{"formula": "N interstitial at the Σ5 (310)[001] symmetric tilt GB in fcc Cu", "case": "0 K tensile test normal to the grain boundary with no lateral cell relaxation, one N atom for every 0.20 nm² of boundary, 40-site bicrystal model measuring 3.6 Å in its narrowest direction with a boundary every 12 Å", "xc": "DFT (PBEsol)", "remark": "not checked against measurements", "theoretical tensile strength change compared with the solute-free boundary [%]": -22.5}